Mo0.967Si0.033Te2 in P63/mmc, configurationally random alloy / r2SCAN+rVV10 / mean nearest neighbour distances (Mo–Te): 2.72 Å / mean nearest neighbour distances (Si–Te): 2.73 Å